Simulation summary

Crystal; Space group; Functional; Remark; Formation energy [eV atom⁻¹]
Ti5NbC2As2; Amm2; TM; doubtful: it includes the strain energy of another functional's geometry; -0.99
tetragonal In3CuRh; I4mm; PET-OMat-S (machine-learned potential); -; -0.07
triclinic SnCuLiMgSTe3; P1; SevenNet-0 (machine-learned potential); -; -0.58
tetragonal Ni2FeAlC; P4/mmm; r²SCAN; -; -0.17